DFT results

Q: What does r²SCAN give for NiAs-type magnesium telluride (+3% biaxial strain in the (0001) plane)?
A: The me* is 0.29 mₑ.

Q: What does OFR2 give for Sr2CoGa2O6 (C2/m)?
A: The me* is 0.37 mₑ.

Q: What does mBJ give for LaYTa2O8 (C2, monoclinic) (remark: doubtful)?
A: The me* is 3.36 mₑ.

Q: What does mBJ give for MgYNO (Pca21)?
A: The me* is 0.40 mₑ.

Q: What does rVV10 give for CClN (Pmmn) (at 4.5 GPa)?
A: The me* is 0.73 mₑ.

Task: estimate the GGA-PBEsol result for LaY3Ge2Mo2O16 (C2, monoclinic) (+3% biaxial strain in the (010) plane, other dimensions held) (remark: doubtful).
Answer: me* 2.58 mₑ

Task: estimate the r2SCAN+D3(BJ) result for Bi3InTe6 (R3m) (remark: doubtful: the gap is so narrow that the bands may be inverted).
Answer: me* 0.18 mₑ

Q: What does SG4 give for Ba3Ti2O7 (Imm2, orthorhombic) (-1% biaxial strain in the (010) plane)?
A: The me* is 0.64 mₑ.